| compound | space group | case | method | remark | result |
|---|---|---|---|---|---|
| Os2Al3 | I4/mmm, No. 139 | freestanding 0.77-nm-diameter nanowire oriented along the [110] direction, modeled as a periodic Al9Os6 cell of 15 atoms | PBEsol on rescaled r2SCAN geometries | - | largest local magnetic moment on any atom 0.23 μB; min. on-site moment μ_min (negative if antiparallel to μ_max) 0.00 μB; sum of local magnetic moments per 15-atom cell 0.98 μB |
| cobalt monosilicide (CoSi) | P213, No. 198 | free-standing (111) slab, 0.76 nm thick,, non-symmetric slab of 12 atomic layers, top terminated by Co at 0.71 Å above the next Si plane, ordered N adsorbate layer at 3 atoms/nm² on that face | PBEsol on rescaled r2SCAN geometries | functionals differ widely on its moments | largest local magnetic moment on any atom 0.41 μB; min. on-site moment μ_min (negative if antiparallel to μ_max) -0.23 μB; sum of local magnetic moments per 25-atom cell 0.73 μB |
| tantalum mononitride (TaN) | Fm-3m, No. 225 | freestanding 0.65-nm-diameter nanowire oriented along the [111] direction, modeled as a periodic Ta12N12 cell of 24 atoms | PBEsol on rescaled r2SCAN geometries | partly reconstructed from the ideal cut; functionals differ widely on its moments | largest local magnetic moment on any atom 0.00 μB |
| molybdenum disilicide (MoSi2) | I4/mmm, No. 139 | freestanding 2-nm-diameter nanowire oriented along the [110] direction, modeled as a periodic Mo36Si70 cell of 106 atoms | r2SCAN | magnetic here, unlike the bulk, perhaps spuriously; functionals differ widely on its moments; its moments gain little, and may vanish with more k-points | largest local magnetic moment on any atom 0.23 μB; min. on-site moment μ_min (negative if antiparallel to μ_max) -0.01 μB; sum of local magnetic moments per 106-atom cell 1.02 μB |
| indium(III) phosphide (InP) | F-43m, No. 216 | cleavage along the (100) plane, complementary P- and In-terminated surfaces, initial interplanar distance 1.48 Å at the cleavage plane | r2SCAN | - | maximum local magnetic moment at a rigid opening of 1.4 Å 0.13 μB; maximum local magnetic moment at a rigid opening of 1.9 Å 0.20 μB; maximum local magnetic moment at a rigid opening of 2.6 Å 0.24 μB; maximum local magnetic moment at a rigid opening of 3.6 Å 0.16 μB |
| copper (Cu) | Fm-3m, No. 225 | (100) cleavage through a layer of substitutional Cr on Cu sites, Cr coverage 3.92 atoms nm⁻² or 1 per 4 primitive 1×1 cells, no net cell charge, cleavage through a 1.79 Å interlayer gap | r2SCAN | - | maximum local magnetic moment at a rigid opening of 0.25 Å 3.29 μB; maximum local magnetic moment at a rigid opening of 0.45 Å 3.34 μB; maximum local magnetic moment at a rigid opening of 0.58 Å 3.37 μB; maximum local magnetic moment at a rigid opening of 0.65 Å 3.38 μB; maximum local magnetic moment at a rigid opening of 0.9 Å 3.42 μB; maximum local magnetic moment at a rigid opening of 1.4 Å 3.46 μB |
| cobalt (Co) | Fm-3m, No. 225 | free-standing (100) slab, 2.94 nm thick,, 17-atomic-layer-thick film | RPBE on rescaled PBEsol geometries | a lower magnetic state may have been missed | largest local magnetic moment on any atom 1.87 μB; min. on-site moment μ_min (negative if antiparallel to μ_max) 1.69 μB; sum of local magnetic moments per 17-atom cell 29.24 μB |
| aluminum nitride (AlN) | P63mc, No. 186 | cleavage along the (0001) plane, wz, cut across a 1.90 Å interplanar spacing, Al/N terminations on opposite sides | r2SCAN | may depend on the slab's thickness | maximum local magnetic moment at large rigid separation 0.43 μB |
| InAs | F-43m | cleavage on the (111) plane, cut between atomic planes 2.65 Å apart, with In outermost on one side and As on the other | r2SCAN | - | maximum local magnetic moment at a rigid opening of 1.9 Å 0.20 μB; maximum local magnetic moment at a rigid opening of 2.6 Å 0.26 μB; maximum local magnetic moment at a rigid opening of 3.6 Å 0.28 μB |
| rhodium metal (Rh) | Fm-3m, No. 225 | (111) cleavage through a layer of substitutional Mn on Rh sites, Mn coverage 4.0 atoms nm⁻² or 1 per 4 primitive 1×1 cells, no net cell charge, cleavage through a 2.19 Å interlayer gap | r2SCAN | r2SCAN probably overstates the clean faces' magnetism | maximum local magnetic moment at a rigid opening of 0.25 Å 3.80 μB; maximum local magnetic moment at a rigid opening of 0.45 Å 3.85 μB; maximum local magnetic moment at a rigid opening of 0.65 Å 3.88 μB; maximum local magnetic moment at a rigid opening of 0.9 Å 3.90 μB; maximum local magnetic moment at a rigid opening of 1.4 Å 3.91 μB; maximum local magnetic moment at a rigid opening of 2.2 Å 3.92 μB |
| nickel (Ni) | Fm-3m, No. 225 | free-standing (111) slab, 1.8 nm thick,, 9-atomic-layer-thick film | RPBE on rescaled PBEsol geometries | - | largest local magnetic moment on any atom 0.70 μB; min. on-site moment μ_min (negative if antiparallel to μ_max) 0.66 μB; sum of local magnetic moments per 9-atom cell 6.12 μB |
| iron (Fe) | Im-3m, No. 229 | (100) cleavage through a layer of substitutional Si on Fe sites, Si coverage 3.22 atoms nm⁻² or 1 per 4 primitive 1×1 cells, no net cell charge, cleavage through a 1.39 Å interlayer gap | PBEsol | - | maximum local magnetic moment at a rigid opening of 0.25 Å 2.39 μB; maximum local magnetic moment at a rigid opening of 0.45 Å 2.52 μB; maximum local magnetic moment at a rigid opening of 0.65 Å 2.59 μB; maximum local magnetic moment at a rigid opening of 0.9 Å 2.63 μB; maximum local magnetic moment at a rigid opening of 1.4 Å 2.78 μB; maximum local magnetic moment at a rigid opening of 2.2 Å 2.89 μB |